Simulation summary

With HSE06+D3(BJ), we obtain for the sulfur vacancy with an added hydrogen atom near the interface of amorphous HfO2 deposited on monolayer WS2 (1.5 Å into the monolayer WS2 from interface 1) (remark: one site in one model; the passivant doesn't stay bonded at the defect; its depth differs with its charge) a net spin magnetic moment in charge state -1 of 0.00 μ_B, a shortest bond distance from the H atom, to a neighbouring O, charge state -1 of 0.973 angstrom and an IAO atomic charge of H for the defect in charge state -1 of 0.36 e.
Calculations on defect-free freestanding graphene with one S atom on it (at the transition state for passing through) with r2SCAN+rVV10 (remark: bonds of the sheet break open) yield a total magnetization of 0.00 μ_B.
With HSE06, we obtain for free-standing single layer of 1T-HfSe2 with one adsorbed potassium atom (remark: a carrier spreads over the cell; such sites, shapes and spins missed their lab check) a total magnetic moment (spin only) in charge state 0 of 1 μ_B, a minimum K–Se distance for defect charge 0 of 3.22 angstrom, a Δz of K above the outermost atomic plane (q = 0) of 2.36 angstrom and a Bader partial charge on the K atom, cell charge 0 of 0.89 e.
Calculations on V_C near the interface in SiO2/4H-SiC model 3, with SiO2 on both polar faces (5.8 Å into the 4H-SiC from interface 2, the C face, (000-1), of 4H-SiC against SiO2, at a site bonded to 4 Si) with HSE06 (remark: one site in one model) yield a net spin magnetic moment in charge state -1 of 1 μ_B, a shortest Si–Si internuclear distance across the vacancy with defect charge q = -1 of 2.48 angstrom and a largest atomic Hirshfeld spin population, on Si, charge state -1 of 0.20 μ_B.
With HSE06, we obtain for interstitial H near the interface of Al2O3 on Ge(001) (0.5 Å into the amorphous Al2O3 from interface 2, the lower (001) face of Ge against Al2O3, bonded to 1 O at charge +1, bonded to 1 O at charge -1) (remark: one site in one model) a net spin magnetic moment in charge state +1 of 0.00 μ_B, a shortest bond distance from the H atom, to a neighbouring O, charge state +1 of 0.973 angstrom and an IAO atomic charge of H for the defect in charge state +1 of 0.39 e.
With HSE06, we obtain for interstitial O near the interface of Al2O3 on cation-terminated In0.5Ga0.5As(001) (9.0 Å into the In0.5Ga0.5As from interface 2, the lower cation-terminated (001) face of In0.5Ga0.5As against Al2O3, bonded to 1 As + 1 Ga at charge 0, bonded to 2 Ga + 2 In at charge -2) (remark: one site in one model) a net spin magnetic moment in charge state 0 of 0.00 μ_B, a shortest bond distance from the O atom, to a neighbouring As, charge state 0 of 1.756 angstrom and an IAO atomic charge of O for the defect in charge state 0 of -0.82 e.
Calculations on a Ga vacancy near the interface of HfO2 on GaN(0001) (1.6 Å into the GaN from interface 2, the N face, (000-1), of GaN against HfO2, at a site bonded to 4 N) with HSE06 (remark: one site in one model) yield a net spin magnetic moment in charge state -2 of 1 μ_B, a shortest N–N internuclear distance across the vacancy with defect charge q = -2 of 2.99 angstrom and a largest atomic Hirshfeld spin population, on N, charge state -2 of 0.67 μ_B.
With HSE06, we obtain for a Ga dangling bond (backed by three N) with added S near the interface of Si3N4 on the polar faces of GaN (0.6 Å into the GaN from interface 1, the Ga face, (0001), of GaN against Si3N4) (remark: one site in one model; the passivant also bonds to other atoms) a net spin magnetic moment in charge state -1 of 0.00 μ_B, a shortest bond distance from the S atom, to a neighbouring Ga, charge state -1 of 2.134 angstrom and an IAO atomic charge of S for the defect in charge state -1 of -0.41 e.
Calculations on a (V_O + 2H) defect near the interface of Al2O3 with the GaN(0001) substrate (2.7 Å into the amorphous Al2O3 from interface 1, the Ga face, (0001), of GaN against Al2O3) with HSE06 (remark: one site in one model) yield a net spin magnetic moment in charge state 0 of 0.00 μ_B.
With HSE06, we obtain for O vacancy in the vicinity of the a-SiO2/a-La2O3 interface (1.5 Å into the amorphous SiO2 from interface 2, at a site bonded to 1 La + 2 Si) (remark: one site in one model) a net spin magnetic moment in charge state +2 of 0.00 μ_B and a shortest Si-La internuclear distance across the vacancy with the defect in charge state +2 of 3.56 angstrom.
With HSE06, we obtain for N_O near the SiO2/GaN heterointerface on the polar faces (2.0 Å into the amorphous SiO2 from interface 2, the N face, (000-1), of GaN against SiO2, at a site bonded to 1 Ga + 1 Si) (remark: one site in one model) a net spin magnetic moment in charge state -1 of 0.00 μ_B, a shortest bond distance from the N atom, to a neighbouring Si, charge state -1 of 1.664 angstrom and an IAO atomic charge of N for the defect in charge state -1 of -1.07 e.
Calculations on one N atom on suspended single-layer hexagonal BN containing a one-ring (six-atom) vacancy with 6 edge atoms each passivated by a single H (at the transition state for passing through) with HSE06-D3(BJ) on r2SCAN+rVV10 geometries (remark: changing places with one of the sheet's atoms may be far easier) yield a total magnetization of 3 μ_B and a calculated E_gap(Γ) for a sheet supercell of 72 atoms of 3.19 eV.
With HSE06, we obtain for a P vacancy near the interface of HfO2 on InP(001) with In surface termination (4.9 Å into the InP from interface 2, the lower cation-terminated (001) face of InP against HfO2, at a site bonded to 4 In) (remark: one site in one model) a net spin magnetic moment in charge state 0 of 1 μ_B, a shortest In–In internuclear distance across the vacancy with defect charge q = 0 of 3.17 angstrom and a largest atomic Hirshfeld spin population, on In, charge state 0 of 0.22 μ_B.
With HSE06, we obtain for N_O near the Al2O3/Al0.25Ga0.75N(0001) interface (0.7 Å into the amorphous Al2O3 from interface 1, the Ga face, (0001), of Al0.25Ga0.75N against Al2O3, at a site bonded to 2 Al + 1 Ga) (remark: one site in one model) a net spin magnetic moment in charge state 0 of 1 μ_B, a shortest bond distance from the N atom, to a neighbouring Ga, charge state 0 of 1.846 angstrom, an IAO atomic charge of N for the defect in charge state 0 of -0.69 e and a largest atomic Hirshfeld spin population, on N, charge state 0 of 0.73 μ_B.
With HSE06+D3(BJ), we obtain for the H interstitial near the amorphous Al2O3/monolayer WSe2 interface (3.3 Å into the amorphous Al2O3 from interface 2, bonded to 1 O at charge +1, bonded to 2 Al at charge -1) (remark: one site in one model) a net spin magnetic moment in charge state +1 of 0.00 μ_B, a shortest bond distance from the H atom, to a neighbouring O, charge state +1 of 0.991 angstrom and an IAO atomic charge of H for the defect in charge state +1 of 0.37 e.
Calculations on a V_O defect in the vicinity of the interface between Al2O3 and the As-terminated (001) surface of GaAs (2.2 Å into the amorphous Al2O3 from interface 1, the upper As-terminated (001) face of GaAs against Al2O3, at a site bonded to 4 Al) with HSE06 (remark: one site in one model) yield a net spin magnetic moment in charge state +2 of 0.00 μ_B and a shortest Al–Al internuclear distance across the vacancy with defect charge q = +2 of 2.95 angstrom.